## orthorhombic MoO4W (space group Cmmm, No. 65)
r2SCAN+U shifted to the HSE06 gap results
computed onset above band gap: 1.09 eV
onset of direct absorption at 10 per μm: 1.90 eV
direct absorption at 589 nm: 19 per μm
efficiency of an ideal solar cell 0.5 μm thick by direct absorption: 1.7 %

## rhombohedral Ba2N8Np3Sr (space group R3m, No. 160)
r2SCAN shifted to the HSE06 gap results
computed onset above band gap: 0.33 eV
onset of direct absorption at 10 per μm: 2.51 eV
direct absorption at 589 nm: 0.96 per μm
efficiency of an ideal solar cell 0.5 μm thick by direct absorption: 18.8 %

## rhombohedral AuBa2P (space group R3m, No. 160)
r2SCAN+rVV10 shifted to the HSE06 gap results
computed onset above band gap: 0.11 eV
onset of direct absorption at 10 per μm: 1.57 eV
direct absorption at 589 nm: 21 per μm
efficiency of an ideal solar cell 0.5 μm thick by direct absorption: 29.8 %

## Cd2ZnAsI3 (space group Pm)
r2SCAN+rVV10 shifted to the HSE06 gap results
computed onset above band gap: 0.13 eV
onset of direct absorption at 10 per μm: 3.15 eV
direct absorption at 589 nm: 1.3 per μm
efficiency of an ideal solar cell 0.5 μm thick by direct absorption: 20.9 %

## Li2AmSiO4 (space group I-42m)
r2SCAN shifted to the HSE06 gap results
computed onset above band gap: 0.67 eV
onset of direct absorption at 10 per μm: 2.98 eV
direct absorption at 589 nm: 0.00 per μm
efficiency of an ideal solar cell 0.5 μm thick by direct absorption: 7.5 %

## tetragonal Ba2Cu2CmNbO8 (space group P4/mmm, No. 123)
r2SCAN shifted to the HSE06 gap results
computed onset above band gap: 0.05 eV
onset of direct absorption at 10 per μm: 2.46 eV
direct absorption at 589 nm: 0.93 per μm
efficiency of an ideal solar cell 0.5 μm thick by direct absorption: 19.9 %

## monoclinic F6Hg3O2V (space group C2/m, No. 12)
r2SCAN+U+rVV10 shifted to the HSE06 gap results
computed onset above band gap: 0.51 eV
onset of direct absorption at 10 per μm: 4.93 eV
direct absorption at 589 nm: 0.00 per μm
efficiency of an ideal solar cell 0.5 μm thick by direct absorption: 3.1 %

## Tl3In3CrBr8 (space group C2/m)
r2SCAN+U+rVV10 shifted to the HSE06 gap results
computed onset above band gap: 0.23 eV
onset of direct absorption at 10 per μm: 3.56 eV
direct absorption at 589 nm: 0.00 per μm
efficiency of an ideal solar cell 0.5 μm thick by direct absorption: 7.9 %

## tetragonal ClLuO4Sb2 (space group P4/mmm, No. 123)
r2SCAN shifted to the HSE06 gap results
computed onset above band gap: 0.70 eV
onset of direct absorption at 10 per μm: 4.05 eV
direct absorption at 589 nm: 0.00 per μm
efficiency of an ideal solar cell 0.5 μm thick by direct absorption: 7.7 %

## 6H-perovskite Ba3InO9Ru2
r2SCAN shifted to the HSE06 gap results
computed onset above band gap: 0.25 eV
onset of direct absorption at 10 per μm: 1.86 eV
direct absorption at 589 nm: 4.7 per μm
efficiency of an ideal solar cell 0.5 μm thick by direct absorption: 24.4 %

## monoclinic Na2NiO6Pd2 (space group C2/m, No. 12)
r2SCAN+U shifted to the HSE06 gap results
computed onset above band gap: 0.07 eV
onset of direct absorption at 10 per μm: 3.42 eV
direct absorption at 589 nm: 0.00 per μm
efficiency of an ideal solar cell 0.5 μm thick by direct absorption: 7.2 %

## monoclinic N3Na2Np (space group C2/m, No. 12)
r2SCAN shifted to the HSE06 gap + SOC results
computed onset above band gap: 0.07 eV
onset of direct absorption at 10 per μm: 1.92 eV
direct absorption at 589 nm: 14 per μm
efficiency of an ideal solar cell 0.5 μm thick by direct absorption: 25.3 %

## triclinic Cs2O2Pb (space group P-1, No. 2)
r2SCAN+rVV10 shifted to the HSE06 gap results
computed onset above band gap: 0.48 eV
onset of direct absorption at 10 per μm: 3.74 eV
direct absorption at 589 nm: 0.00 per μm
efficiency of an ideal solar cell 0.5 μm thick by direct absorption: 3.0 %

## rhombohedral Bi2PbSe2Te2 (space group R-3m, No. 166)
r2SCAN+rVV10 shifted to the HSE06 gap results
computed onset above band gap: 0.46 eV
onset of direct absorption at 10 per μm: 1.69 eV
direct absorption at 589 nm: 35 per μm
efficiency of an ideal solar cell 0.5 μm thick by direct absorption: 18.1 %

## CsRbLi4Sb2 (space group Pmm2)
r2SCAN+rVV10 shifted to the HSE06 gap results
computed onset above band gap: 0.56 eV
onset of direct absorption at 10 per μm: 2.42 eV
direct absorption at 589 nm: 2.3 per μm
efficiency of an ideal solar cell 0.5 μm thick by direct absorption: 19.2 %

## monoclinic Cl8InNa2U (space group P2/m, No. 10)
r2SCAN+U shifted to the HSE06 gap results
computed onset above band gap: 0.16 eV
onset of direct absorption at 10 per μm: 3.80 eV
direct absorption at 589 nm: 0.66 per μm
efficiency of an ideal solar cell 0.5 μm thick by direct absorption: 14.6 %

## tetragonal Ag3Cl2F (space group I4/mmm, No. 139)
r2SCAN shifted to the HSE06 gap results
computed onset above band gap: 2.11 eV
onset of direct absorption at 10 per μm: 4.60 eV
direct absorption at 589 nm: 0.00 per μm
efficiency of an ideal solar cell 0.5 μm thick by direct absorption: 0.0 %

## monoclinic La2ScSe6Y (space group P21/c, No. 14)
r2SCAN+rVV10 shifted to the HSE06 gap results
computed onset above band gap: 0.20 eV
onset of direct absorption at 10 per μm: 3.03 eV
direct absorption at 589 nm: 0.00 per μm
efficiency of an ideal solar cell 0.5 μm thick by direct absorption: 9.2 %

## RbCr5Se8 (space group C2/m)
r2SCAN shifted to the HSE06 gap results
computed onset above band gap: 0.32 eV
onset of direct absorption at 10 per μm: 1.40 eV
direct absorption at 589 nm: 29 per μm
efficiency of an ideal solar cell 0.5 μm thick by direct absorption: 21.7 %

## orthorhombic Cu2GeS2Se2Zn (space group Fmm2, No. 42)
r2SCAN shifted to the HSE06 gap results
computed onset above band gap: 0.07 eV
onset of direct absorption at 10 per μm: 2.04 eV
direct absorption at 589 nm: 13 per μm
efficiency of an ideal solar cell 0.5 μm thick by direct absorption: 30.8 %

## CaSb3O4Br3 (space group I4mm)
r2SCAN+rVV10 shifted to the HSE06 gap results
computed onset above band gap: 0.62 eV
onset of direct absorption at 10 per μm: 3.65 eV
direct absorption at 589 nm: 0.62 per μm
efficiency of an ideal solar cell 0.5 μm thick by direct absorption: 13.2 %

## triclinic Br6NpSe4 (space group P-1, No. 2)
r2SCAN+rVV10 shifted to the HSE06 gap results
computed onset above band gap: 0.34 eV
onset of direct absorption at 10 per μm: 1.77 eV
direct absorption at 589 nm: 18 per μm
efficiency of an ideal solar cell 0.5 μm thick by direct absorption: 22.4 %

## Ba7Cu3H17 (space group P31c)
r2SCAN shifted to the HSE06 gap results
computed onset above band gap: 0.48 eV
onset of direct absorption at 10 per μm: 3.44 eV
direct absorption at 589 nm: 0.00 per μm
efficiency of an ideal solar cell 0.5 μm thick by direct absorption: 5.3 %

## orthorhombic CsCuS3Zr (space group Cmcm, No. 63)
r2SCAN shifted to the HSE06 gap results
computed onset above band gap: 0.03 eV
onset of direct absorption at 10 per μm: 2.63 eV
direct absorption at 589 nm: 1.9 per μm
efficiency of an ideal solar cell 0.5 μm thick by direct absorption: 28.2 %

## orthorhombic Ce3InS6 (space group P21212, No. 18)
r2SCAN shifted to the HSE06 gap results
computed onset above band gap: 0.01 eV
onset of direct absorption at 10 per μm: 3.78 eV
direct absorption at 589 nm: 6.6 per μm
efficiency of an ideal solar cell 0.5 μm thick by direct absorption: 26.4 %

## rhombohedral InNb4Se4Te4 (space group R3m, No. 160)
r2SCAN+rVV10 shifted to the HSE06 gap results
computed onset above band gap: 0.12 eV
onset of direct absorption at 10 per μm: 1.43 eV
direct absorption at 589 nm: 17 per μm
efficiency of an ideal solar cell 0.5 μm thick by direct absorption: 27.4 %

## monoclinic F5RuSr (space group C2/c, No. 15)
r2SCAN shifted to the HSE06 gap results
computed onset above band gap: 0.04 eV
onset of direct absorption at 10 per μm: 3.82 eV
direct absorption at 589 nm: 0.00 per μm
efficiency of an ideal solar cell 0.5 μm thick by direct absorption: 3.0 %

## monoclinic AlCoLi4O6 (space group C2, No. 5)
r2SCAN+U shifted to the HSE06 gap results
computed onset above band gap: 0.04 eV
onset of direct absorption at 10 per μm: 2.35 eV
direct absorption at 589 nm: 0.00 per μm
efficiency of an ideal solar cell 0.5 μm thick by direct absorption: 18.7 %

## tetragonal CuFeO3SSr2 (space group P4/nmm, No. 129)
r2SCAN shifted to the HSE06 gap results
computed onset above band gap: 0.64 eV
onset of direct absorption at 10 per μm: 3.66 eV
direct absorption at 589 nm: 0.00 per μm
efficiency of an ideal solar cell 0.5 μm thick by direct absorption: 6.2 %

## hexagonal Br7Cu7P12S9 (space group P63mc, No. 186)
r2SCAN shifted to the HSE06 gap results
computed onset above band gap: 0.29 eV
onset of direct absorption at 10 per μm: 3.17 eV
direct absorption at 589 nm: 0.00 per μm
efficiency of an ideal solar cell 0.5 μm thick by direct absorption: 5.8 %

## triclinic C30H18F4 (space group P-1, No. 2)
r2SCAN+rVV10 shifted to the HSE06 gap results
computed onset above band gap: 0.18 eV
onset of direct absorption at 10 per μm: 2.23 eV
direct absorption at 589 nm: 0.00 per μm
efficiency of an ideal solar cell 0.5 μm thick by direct absorption: 9.9 %

## Tl2Cr2TeS6 (space group C2/m)
r2SCAN shifted to the HSE06 gap results
computed onset above band gap: 0.32 eV
onset of direct absorption at 10 per μm: 1.57 eV
direct absorption at 589 nm: 9.9 per μm
efficiency of an ideal solar cell 0.5 μm thick by direct absorption: 23.3 %